Calculated properties

r2SCAN predicts that CoNiCuAl (F-43m) has a permittivity at 633 nm (ε1) of -11 and a permittivity at 633 nm (ε2) of 16. r2SCAN gives La2Cu2Al (C2/c) a permittivity at 633 nm (ε1) of -9.8 and a permittivity at 633 nm (ε2) of 20. r2SCAN predicts that AgAu4Zn (C2/m) has a permittivity at 633 nm (ε1) of -16 and a permittivity at 633 nm (ε2) of 3.9. r2SCAN gives Hf5ZnIn4 (P4/mmm) a permittivity at 633 nm (ε1) of 4.6 and a permittivity at 633 nm (ε2) of 17. r2SCAN predicts that BaAg8As4 (I4/m) has a permittivity at 633 nm (ε1) of 7.7 and a permittivity at 633 nm (ε2) of 13. r²SCAN+rVV10 predicts that RaLaCl4 (C2/c) has a permittivity at 633 nm (ε1) of 2.3 and a permittivity at 633 nm (ε2) of 2.9. r²SCAN+rVV10 gives Sn2Se3 (tin sesquiselenide) (P-3m1) a permittivity at 633 nm (ε1) of 11 and a permittivity at 633 nm (ε2) of 3.7. r2SCAN predicts that NaInGe (F-43m) has a permittivity at 633 nm (ε1) of 9.4 and a permittivity at 633 nm (ε2) of 14. r²SCAN+rVV10 predicts that BiGe4Te5 (Immm) has a permittivity at 633 nm (ε1) of -33 and a permittivity at 633 nm (ε2) of 37. r2SCAN gives Mg7Zn2Al2 (C2/m) a permittivity at 633 nm (ε1) of -34 and a permittivity at 633 nm (ε2) of 19. r2SCAN gives Mg4Pd2CuAu (R-3m) a permittivity at 633 nm (ε1) of -11 and a permittivity at 633 nm (ε2) of 6.4. r2SCAN gives ScNiAu2 (I-4m2) a permittivity at 633 nm (ε1) of 4.7 and a permittivity at 633 nm (ε2) of 28. r²SCAN+rVV10 gives CoPt2Te6 (P-31m) a permittivity at 633 nm (ε1) of -0.45 and a permittivity at 633 nm (ε2) of 24. r²SCAN+rVV10 gives Sn2GeSe3 (Immm) a permittivity at 633 nm (ε1) of 14 and a permittivity at 633 nm (ε2) of 45. r2SCAN gives Y2ScRh5Si2 (P4/mbm) a permittivity at 633 nm (ε1) of 0.88 and a permittivity at 633 nm (ε2) of 11. r2SCAN gives Mn7ZnN2 (P4/mmm) a permittivity at 633 nm (ε1) of 5.3 and a permittivity at 633 nm (ε2) of 20.